DFT results

- AgGeSiP<sub>3</sub> in Cm, #8, (100) slab, AgP-terminated, with Si beneath and, on the other side, Ge-terminated, with P beneath: r2SCAN meta-GGA mean surface energy γ 0.78 J m-2, average of the principal surface stresses (mean of both faces, tension positive) 2.2 N/m
- Zr3Te4 in C2/m, (10-1) surface, ending in Te over Zr and, on the other side, ending in Zr over Te and Te: r2SCAN+rVV10 mean surface energy γ 0.84 J m-2, average of the principal surface stresses (mean of both faces, tension positive) 0.1 N/m
- Zr<sub>5</sub>Pb<sub>3</sub>Se in P6<sub>3</sub>/mcm, #193, (0001) slab, Zr<sub>2</sub>Se-terminated, with Zr<sub>3</sub>Pb<sub>3</sub> beneath and, on the other side, Zr<sub>3</sub>Pb<sub>3</sub>-terminated, with Zr<sub>2</sub>Se beneath: r2SCAN meta-GGA mean surface energy γ 1.32 J m-2, average of the principal surface stresses (mean of both faces, tension positive) 1.1 N/m
- ordered Hf<sub>1.5</sub>Zr<sub>0.5</sub>Ga in Fmm2, #42, (111) slab, Hf-terminated, with Ga, Hf and Hf beneath and, on the other side, Zr-terminated, with Ga beneath: r2SCAN meta-GGA mean surface energy γ 1.93 J m-2, average of the principal surface stresses (mean of both faces, tension positive) 2.1 N/m
- Zr<sub>2</sub>Ga<sub>3</sub> in Fdd2, #43, (111) slab, Zr-terminated, with Ga beneath and, on the other side, terminated by 2 Ga, with Zr beneath: r2SCAN meta-GGA mean surface energy γ 1.84 J m-2, average of the principal surface stresses (mean of both faces, tension positive) 2.1 N/m
- strontium thioaluminate (SrAl<sub>2</sub>S<sub>4</sub>) in Fddd, #70, (010) slab, terminated by a half-occupied layer of Sr, with S beneath: r2SCAN meta-GGA mean surface energy γ 0.77 J m-2, energy of occupied surface states above the valence band maximum 1.22 eV, average of the principal surface stresses (mean of both faces, tension positive) 0.0 N/m
- V<sub>3</sub>GeC in Cmcm, #63, (010) slab, Ge-terminated, with Ge beneath and, on the other side, terminated by 2 V, with V beneath: r2SCAN meta-GGA mean surface energy γ 2.49 J m-2, average of the principal surface stresses (mean of both faces, tension positive) 2.2 N/m
- CaAuGa<sub>6</sub> in P4/mmm, #123, (100) slab, terminated by 4 Ga, with CaAuGa<sub>2</sub> beneath and, on the other side, CaAuGa<sub>2</sub>-terminated, with 4 Ga beneath: r2SCAN meta-GGA mean surface energy γ 0.72 J m-2, average of the principal surface stresses (mean of both faces, tension positive) 2.5 N/m